Calculated properties

trigonal Mg-Hf-In compound Mg$_{4}$HfIn$_{7}$ [P-3m1]
functional: DFT-r2SCAN
remark: metallic, and in good metals electrons carry most of the heat
ratio of bulk to shear moduli (K/G): 2.86
v$_{l}$: 3.52 km s⁻¹
transverse wave speed c$_{T}$: 1.72 km s⁻¹
mean acoustic wave velocity: 1.93 km s⁻¹
Θ$_{D}$: 201 K
amorphous limit of the lattice thermal conductivity: 0.47 W/m-K